According to DFT (PBEsol), a neutral Hf monovacancy in C15 Cr2Hf (24-atom cell, Hf-rich growth conditions) has an energy of formation of 5.6 eV.
According to vdW-DF-C09, the (100) surface of Ca2PtO4 in Pbam (5.7 Å film) has an E_vac − E_CBM of 3.3 eV.
At the DFT (PBEsol) level, SnSiC4N8 in P-43m (remark: doubtful: the cell and its end members may not have kept one structure) shows a mixing energy relative to SiC2N4 and SnC2N4 in the Pn-3m structure of -0.685 meV per atom.
According to hybrid DFT (HSE06), the Nb2ZrHfSi2(100) surface in I4mm (3.8 Å thick) has a theoretical Eg of 0.0 eV.
At the DFT (PBEsol) level, a neutral Mg monovacancy (next to 12 Mg) in GaZnMg14 in P-6m2 (supercell size: 48 atoms) (remark: doubtful) shows an average DOS within approximately ±0.4 eV of the Fermi level of 0.368 states/eV per atom.
According to hybrid DFT (HSE06), a substitutional Ga impurity at the Zr site in AlB2-type zirconium diboride (1 out of 8) has an average DOS within approximately ±0.4 eV of the Fermi level of 0.082 states/eV per atom.
According to DFT (PBEsol), a (10-10) thin film of NiCoGe (~11 Å thick, indexed on the ordered crystal's axes, outermost Co replaced by Ir) has an average nearest-neighbor distance ⟨dNN⟩ of 2.383 Å, a distance between the outermost atomic planes of 9.989 Å and a minimum distance d_min from a substitution site to any atom in the rest of the slab of 2.445 Å.
According to r2SCAN+D3(BJ)-ATM, a neutral O monovacancy (site 3 of 3) in KH3Cu2P2O8F2 in C2/m (supercell size: 36 atoms) has a total magnetic moment per cell of 4 Bohr magnetons and a maximum local spin moment of 0.752 Bohr magnetons.
According to DFT (PBEsol), the HgAg2GeS3Te(010) surface in Cm (12.0 Å thick) has an E_vac − E_CBM of 4.8 eV.
At the MGGAC level, the (100) surface of CaMgAg5 in I-4m2 (10.6 Å film) (remark: doubtful) shows an average DOS within approximately ±0.2 eV of the Fermi level of 0.374 states/eV per atom.
According to DFT (r2SCAN), the L12 NiFe3(111) surface (8.0 Å thick) (remark: doubtful: it includes the strain energy of another functional's geometry) has an E_surf of 2.1 J/m^2.
According to PET-OMat-S (machine-learned potential), Sc4CS3 in I4/mmm has a bulk modulus B of 103 GPa.